DFT results

crystal, case, theory, product-state bond length of the newly formed Si–Si bond [Å], "H–Si distance for the bond formed in the reaction, in the product [Å]"
"H/Si(110) surface, H-covered everywhere but the reaction site", "reaction SiH2Cl2(g) → SiHCl2* + H* (dissociative adsorption) at two bonded surface atoms (bare Si and bare Si), A = 1.25 nm² per surface cell", r2SCAN+rVV10, 2.37, 1.49